Simulation summary

When LaIr2Ga5 (space group Immm) is calculated with DFT (r2SCAN), the interband ε2 (0.5 eV) is 41, the interband ε2 (0.75 eV) is 35, the interband ε2 (1 eV) is 35, the interband ε2 (1.25 eV) is 24, the interband ε2 (1.5 eV) is 21 and the interband ε2 (2 eV) is 18.

When LaPPd (space group No. 187) is calculated with DFT (r2SCAN), the states at the Fermi level per eV per atom of its element (La 5d) is 0.45, the states at the Fermi level per eV per atom of its element (La 4f) is 0.047, the states at the Fermi level per eV per atom of its element (Pd 4d) is 0.050 and the states at the Fermi level per eV per atom of its element (P 3p) is 0.091.

We ran DFT (r2SCAN) on TiV2Ga (space group Cmcm) and found that its mean Bader basin volume (Ti) is 11.9 Å³, its mean Bader basin volume (V) is 13.1 Å³ and its mean Bader basin volume (Ga) is 21.0 Å³.

We ran hybrid DFT (HSE06) on Cl6KScV (space group No. 163) and found that its calculated least direct gap is 3.41 eV.

When La3Pt4Y (space group No. 2) is calculated with DFT (r2SCAN), the bulk modulus is 94 GPa.

When CaN2Zn2 (space group No. 164) is calculated with DFT (r2SCAN), the gap slope with pressure is 33.7 meV/GPa, the calculated gap slope with log volume is -4.55 eV, the calculated least direct gap slope with log volume is -4.55 eV and the hydrostatic bulk modulus is 135 GPa.

We ran DFT (r2SCAN) on CoIn2Mg (space group No. 63) and found that its mean Bader basin volume (Mg) is 7.0 Å³, its mean Bader basin volume (Co) is 20.4 Å³ and its mean Bader basin volume (In) is 24.5 Å³.

When Hf4Mn (space group I4/m) is calculated with DFT (r2SCAN), the states at the Fermi level is 0.81 per eV per atom.

We ran DFT (r2SCAN) on CrMn2Na3S6 (space group No. 12) and found that its net magnetic moment is 0.00 μB/atom.

We ran DFT (r2SCAN) on B2H8Sr (space group No. 60) and found that its electron mass (along c) is 0.99 m_e, its electron mass (along a) is 1.2 m_e and its electron mass (along b) is 1.3 m_e.

When Zr5Mo (space group P4/mmm) is calculated with DFT (r2SCAN), the wavelength (dip in reflectance) is 520 nm and the reflectance (dip in reflectance) is 48 %.

When Ga10Nd3Ni (space group No. 47) is calculated with DFT (r2SCAN), the field gradient Vzz (Ni) is -1.94 ×10²¹ V/m², the field gradient's asymmetry (Ni) is 0.27, the quadrupole coupling size (Ni) is 7.58 MHz and the highest NQR line (Ni) is 3.84 MHz.